According to GGA-PBEsol, Ga5Al3N4As4 (space group R3m) has a DOS within ~0.4 eV of EF of 0.101 states/eV per atom.
At the TASK level, MgLaZn₂In (space group F222) (I-4m2 order) shows a DOS within ~0.4 eV of EF of 0.435 states/eV per atom.
At the r²SCAN level, Ba₂SrY₃Ag₃Sn₃ (space group Imm2) (-2% biaxial strain in the (100) plane) shows a DOS within ~0.4 eV of EF of 0.499 states/eV per atom, a strain energy of 5.249 meV atom⁻¹ and a direction-averaged in-plane stress σip (positive for tension) of -1.520 GPa.
At the r²SCAN level, SrCa₅Pt₃Li₃ (space group Cm) (at 1 GPa) (remark: doubtful: the average over energy may be far from the value at the Fermi level itself, and can even change the other way) shows a DOS within ~0.4 eV of EF of 0.518 states/eV per atom.
At the MGGAC level, hcp elemental iron (space group P6₃/mmc) (spins up-up-down) shows a DOS within ~0.4 eV of EF of 0.877 states/eV per atom, a spin polarization near EF of -12.22 % and a largest atomic spin magnetic moment of 2.418 μB. When Fe (γ (fcc), Fm-3m) is measured, the ordered moment is 0.7 μB (for Fe, approximate, metastable γ-Fe at low temperature).
According to HSE, Re3PtS4Te4 (space group R3m) has a DOS within ~0.4 eV of EF of 0.317 states/eV per atom.
At the HSE level, Ti₈Mn₃Ag (space group P4/mmm) shows a DOS within ~0.4 eV of EF of 0.683 states/eV per atom.
At the HSE level, AuCu3-type PuAl₃ (+4.5% biaxial strain in the (001) plane) shows a DOS within ~0.4 eV of EF of 0.328 states/eV per atom.
According to N12, AuSbAs (space group P2₁3) (at 1 GPa) has a DOS within ~0.4 eV of EF of 0.397 states/eV per atom.
According to LAK, Nb₂TaVGe₄Sb₄ (space group I4mm) has a DOS within ~0.4 eV of EF of 0.242 states/eV per atom.
At the r²SCAN level, Pb₃TaHf₂O₉ (space group P3̄m1) shows a DOS within ~0.4 eV of EF of 0.311 states/eV per atom.
According to optPBE-vdW, Cr₃Mo₃Si₂ (space group R3̄) has a DOS within ~0.4 eV of EF of 0.634 states/eV per atom.
According to GGA-PBEsol, ordered SnSe₀.₅S₁.₅ (space group Pmc2₁) (on the lattice of Pb2SeS3) has a DOS within ~0.4 eV of EF of 0.103 states/eV per atom.
According to rev-vdW-DF2, WSnSSe₂Te (space group P3m1) has a DOS within ~0.4 eV of EF of 0.265 states/eV per atom.
According to r²SCAN, Ta₂OsIr₂NiZn₂ (space group C222) (at 15 GPa) has a DOS within ~0.4 eV of EF of 0.379 states/eV per atom.
At the r²SCAN level, ordered TiCoSi₀.₅Ge₀.₅ (space group P2₁/m) (at 8 GPa) shows a DOS within ~0.4 eV of EF of 0.695 states/eV per atom.
According to HSE, ZrNbZn₆ (space group Cmmm) (P4/mmm order) has a DOS within ~0.4 eV of EF of 0.403 states/eV per atom.
At the GGA-PBEsol level, LaGa₃ (space group I4/mmm) shows a DOS within ~0.4 eV of EF of 0.570 states/eV per atom.
According to r2SCAN-L, W₂MoSiC₄ (space group P3m1) (-2% biaxial strain in the (0001) plane) has a DOS within ~0.4 eV of EF of 0.495 states/eV per atom.
According to rVV10, silver(II) hexafluoroantimonate (AgSb₂F₁₂) (space group P1̄) (remark: doubtful: the average over energy may be far from the value at the Fermi level itself, and can even change the other way) has a DOS within ~0.4 eV of EF of 0.263 states/eV per atom.
At the HISS level, Hf3Zr2TaN6 (space group P3m1) shows a DOS within ~0.4 eV of EF of 0.207 states/eV per atom.
According to optB88-vdW, ZrMn₂Cd₃ (space group P4/mmm) has a DOS within ~0.4 eV of EF of 0.765 states/eV per atom and a largest atomic spin magnetic moment of 3.612 μB.
According to r2SCAN+D3(BJ), TaW₃S₄Te₄ (space group Pm) has a DOS within ~0.4 eV of EF of 0.277 states/eV per atom.
At the GGA-PBEsol level, La₈IrRuZn₆ (space group Cmmm) (at 1 GPa) shows a DOS within ~0.4 eV of EF of 0.777 states/eV per atom.
At the rev-vdW-DF2 level, Nb4SSe6Te (space group Cm) shows a DOS within ~0.4 eV of EF of 0.751 states/eV per atom.
According to LAK, ordered Sn₀.₇₅Si₀.₇₅Ge₀.₅C (space group Cm) (+1.6% biaxial strain in the (001) plane, other dimensions held) has a DOS within ~0.4 eV of EF of 0.090 states/eV per atom.
At the r²SCAN level, Co₂Ag₂CuIr (space group C2/m) shows a DOS within ~0.4 eV of EF of 0.589 states/eV per atom, a spin polarization near EF of -46.68 % and a largest atomic spin magnetic moment of 2.153 μB.
At the PBEsol+D3 level, CsTl₂OCl (space group P4/mbm) shows a DOS within ~0.4 eV of EF of 0.122 states/eV per atom.
According to v2-sregTM, CrV₂MoN₄ (space group P3̄m1) (P-3m1 order with 18% unlike pairs) has a DOS within ~0.4 eV of EF of 0.377 states/eV per atom.
According to GGA-PBEsol, LuPdAl (space group Pnma) (+3% uniaxial strain along [001], other dimensions held) has a DOS within ~0.4 eV of EF of 0.484 states/eV per atom, a strain energy of 7.517 meV atom⁻¹ and a uniaxial normal stress (compression negative) of 4.241 GPa.
At the GGA-PBEsol level, Sc₆O₃N₂ (space group C2/m) shows a DOS within ~0.4 eV of EF of 0.350 states/eV per atom.
According to HSE, CuNiO2 (space group Pmmm) (+0.5% uniaxial strain along [010]) has a DOS within ~0.4 eV of EF of 0.198 states/eV per atom.